Computed values

GeSc₂S₄ (#66) was studied in PET-OMAD-S (machine-learned potential), where its volume equals 20.0 Å³/atom. Within PBEsol, Pb2SnS3 (Pmmn) (-1% biaxial strain in the (001) plane) is found to have a volume of 24.6 Å³/atom. Ag5Sn2 (P-1) (+0.8% biaxial strain in the (010) plane) was studied in r2SCAN, where its density of states within about 0.2 eV of the Fermi level equals 0.305 states/eV per atom, its energy relative to the unstrained cell equals 0.612 meV/atom and its mean in-plane stress, positive in tension equals 0.677 GPa. Within r2SCAN, V₂CrIr₉ (#123) is found to have a volume of 13.8 Å³/atom. TiV₂AlC₂ (#194) was studied in r2SCAN+SOC, where its volume equals 11.3 Å³/atom. Within LAK, Hf₄Mo (#166) is found to have a density of states within about 0.2 eV of the Fermi level of 0.772 states/eV per atom. ZrAuSb (#62) was studied in MS-PBEl, where its density of states within about 0.4 eV of the Fermi level equals 0.427 states/eV per atom. MgSn₃ (#221) was studied in r2SCAN, where its volume equals 25.5 Å³/atom. Within HSE06, CaSnC₂O₆ (#148) ((0001) plane strained biaxially by +1.5%) is found to have a calculated band gap of 4.90 eV. Within PBEsol, BaVNiP₂ (#119) (+2% biaxial strain in (001), no Poisson relaxation) is found to have a mean distance to the nearest neighbour of 2.526 Å, a shortest distance from Ba to its first shell of neighbours of 3.381 Å and a longest distance from Ba to its first shell of neighbours of 3.939 Å. Within PET-MAD-S 1.6 (machine-learned potential), Ti₂NbAl₉ (#12) ((001) plane strained biaxially by +1%) is found to have an energy relative to the unstrained cell of 2.152 meV/atom and a mean in-plane stress, positive in tension of 2.164 GPa. Ga₄BPAs₄ (#44) was studied in HSE06, where its calculated band gap equals 1.02 eV. Ga₃B₃As₄Bi₂ (#156) (uniaxially strained by +1.5% along [112̄0]) was studied in HSE06, where its calculated smallest direct gap equals 0.289 eV. Within r2SCAN, Ba6Pd5O15 (R32) is found to have a volume of 15.3 Å³/atom. Within PET-OMAD-S+D3(BJ) (machine-learned potential), KCdCl₂Br (#123) (remark: without LO-TO splitting) is found to have a highest zone-center phonon of 276 cm-1. Within MACE-MPA-0 (machine-learned potential), MnRh₅Au₂ (#139) (remark: not the ground state) is found to have a bulk modulus of 185 GPa. Within rVV10, C₁₆H₂₂Br₆F₂P₂Sn (#2) (remark: doubtful) is found to have a hole mass (harmonic mean over directions) of 2.263 m_e. Ba₆NiAu (#163) was studied in BEEF-vdW, where its volume equals 51.5 Å³/atom. Within PBEsol, Sc₂MnVO₆ (#146) is found to have a calculated band gap of 0.00 eV. Pb₄SnS₂Se₃ (#166) ((0001) plane strained biaxially by +1%) was studied in r2SCAN, where its strain normal to the (0001) plane equals -1.037 %. Within MACE-MPA-0 (machine-learned potential), Ba₃Co (#65) (remark: without LO-TO splitting) is found to have a highest zone-center phonon of 110 cm-1. Sr₃Ta₂O₈ (#166) was studied in PBEsol, where its formation energy equals -3.02 eV/atom. CdMoN₂ (#186) (uniaxially strained by -1% along [0001]) was studied in PET-MAD-S 1.6 (machine-learned potential), where its volume equals 11.9 Å³/atom. zirconium digermanide (#180) was studied in PET-OMat-S (machine-learned potential), where its shear modulus (Hill average) equals 66.34 GPa, its Young's modulus (Hill average) equals 164.2 GPa, its elastic constant C11 equals 187.8 GPa, its elastic constant C12 equals 31.04 GPa, its elastic constant C13 equals 66.56 GPa and its elastic constant C33 equals 259.2 GPa.